DFT results

Formula	Space group	System	Theory	Result
monoclinic ZnIrMg	C2/m	neutral Mg on the Zn site (MgZn), 36-atom cell	DFT-r2SCAN	N(E) within ~0.4 eV of E_F 0.519 states/eV per atom
orthorhombic BiCuSF2	Cmcm	-	rSCAN	calculated band gap 2.13 eV